DFT results

- La2PtN2 (Fmmm, #69): vdW-DF3-opt2 atomic volume 17.7 Å^3/atom
- PbVAsO6 (P312), (11-20) surface, 7.5 Å film: hybrid DFT (HSE06) ionization energy 7.70 eV
- CsRbCa2Bi2 (P4mm, #99), neutral vacant cesium site (Va_Cs), 24-atom cell: TASK (remark: doubtful: the moment doesn't fit the electron count, so bands are partly filled on this k-mesh) theoretical largest Eg near the Fermi energy 2.791 eV, theoretical occupied-unoccupied gap 0.000 eV
- Ca2La2Ru (P4/mmm, #123), neutral vacant calcium site (Va_Ca) (12-fold site), 30-atom cell: DFT (PBEsol) near-Fermi-level density of states (DOS, window half-width ≈ 0.4 eV) 0.988 states/eV per atom